DFT results

PbNiF6 (R-3), temperature: 300 by Boltzmann equation in the hybrid HSE06 -> mean relative phonon linewidth at 300 K (BTE, HSE06) 4.03 %, off-diagonal share of the lattice thermal conductivity at 300 K in an HSE06 BTE calculation 7.19 %
Nb6FeAl (1 1 1) (Pm-3, no. 200) by DFT-r2SCAN -> work function 3.62 eV
Ac2MnO5 (Pnma, no. 62), temperature: 500 by DFT-r2SCAN (remark: without scattering by spins) -> LTC in the direction of easiest heat flow at 500 K from the phonon Boltzmann equation at the r2SCAN level 1.82 W m-1 K-1, isotropic average of the lattice thermal conductivity tensor at 500 K without isotopic disorder (phonon Boltzmann equation, r2SCAN meta-GGA) 1.36 W m-1 K-1, a-axis lattice thermal conductivity at 500 K (r2SCAN, phonon BTE) 1.24 W m-1 K-1, phonon thermal conductivity along b at 500 K from r²SCAN Boltzmann transport calculations 1.82 W m-1 K-1, lattice thermal conductivity along [001] at 500 K obtained by solving the BTE with r2SCAN force constants 1.00 W m-1 K-1
CuAlSeS (I212121), (011) surface by DFT-r2SCAN -> specific surface energy 0.55 J m⁻²